compound & space group & system & functional & remark & result \\
\hline
hexagonal aluminium nitride (AlN) & P6$_3$mc, #186 & interstitial O at the threading screw (c-type) dislocation, Burgers vector [0001], line along [0001], lowest core structure found, one defect per 10.0 Å of line & HSE06 on r2SCAN geometries & the same calculation in r2SCAN missed its lab check in Si & binding energy to the dislocation (positive = attractive) at a Fermi level 1.8 eV above the VBM 6.73 eV; binding energy to the dislocation (positive = attractive) at a Fermi level 3.94 eV above the VBM 5.81 eV \\
hexagonal carborundum (SiC) & P6$_3$mc, #186 & Si_i at the 90° C-core Shockley partial in the basal plane, 4H polytype, Burgers vector 1/3⟨1-100⟩, line along ⟨11-20⟩, glide plane (0001), core structure: glide set, with the single-period reconstruction, one defect per 12.3 Å of line & HSE06 on r2SCAN geometries & the same calculation in r2SCAN missed its lab check in Si; may include the metastable core's own relaxation & binding energy to the dislocation (positive = attractive) at a Fermi level 0.51 eV above the VBM 4.46 eV; binding energy to the dislocation (positive = attractive) at a Fermi level 2.61 eV above the VBM 7.21 eV \\
hexagonal gallium mononitride (GaN) & P6$_3$mc, #186 & substitutional Be on the Ga site at a pure-edge threading dislocation (b = a), Burgers vector 1/3⟨11-20⟩, line along [0001], glide plane (1-100), core structure: 5/7 ring, one defect per 10.4 Å of line & HSE06 on r2SCAN geometries & the same calculation in r2SCAN missed its lab check in Si & binding energy to the dislocation (positive = attractive) at a Fermi level 1.6 eV above the VBM 2.15 eV; binding energy to the dislocation (positive = attractive) at a Fermi level 2.8 eV above the VBM 1.08 eV \\
cubic elemental silicon (Si) & Fd$\bar{3}$m, #227 & Mg substituting for Si at an undissociated 60° dislocation, Burgers vector 1/2⟨110⟩, line along ⟨110⟩, glide plane (111), core structure: glide set, with a 5/7 ring and its core atoms paired along the line, one defect per 15.4 Å of line & HSE06 on r2SCAN geometries & the same calculation in r2SCAN missed its lab check & defect–dislocation binding energy at midgap E$_F$, q = 0 at the core and q = -1 in the bulk, positive for attraction 1.88 eV; dislocation binding energy of the defect with charge 0, positive if attractive 2.01 eV; dislocation binding energy of the defect with charge -1, positive if attractive 1.65 eV \\
Ge & Fd-3m & interstitial He at the 30° Shockley partial, Burgers vector 1/6⟨112⟩, line along ⟨110⟩, glide plane (111), core structure: glide set, with its core atoms paired along the line, one defect per 16.1 Å of line & DFT-r2SCAN & this method missed its lab check in Si & binding energy to the dislocation (positive = attractive) at a Fermi level 0.09 eV above the VBM 0.56 eV; binding energy to the dislocation (positive = attractive) at a Fermi level 0.23 eV above the VBM 0.56 eV \\
AlAs & F-43m & Be on Al's site at the Al core of the 30° Shockley partial, Burgers vector 1/6⟨112⟩, line along ⟨110⟩, glide plane (111), core structure: glide set, with its core atoms paired along the line, one defect per 16.1 Å of line & DFT-r2SCAN & this method missed its lab check in Si; includes the potential of a charged line, which depends on the cell & defect–dislocation binding energy at midgap E$_F$, q = +1 at the core and q = -1 in the bulk, positive for attraction 0.68 eV; dislocation binding energy of the defect with charge -1, positive if attractive -0.12 eV \\
GaAs & F-43m & B on Ga's site at the As core of the 90° Shockley partial, Burgers vector 1/6⟨112⟩, line along ⟨110⟩, glide plane (111), core structure: glide set, with the double-period reconstruction, one defect per 16.0 Å of line & dielectric-dependent r2SCAN hybrid on r2SCAN geometries & the same calculation in r2SCAN missed its lab check in Si & dislocation binding energy of the defect with charge 0, positive if attractive 0.42 eV \\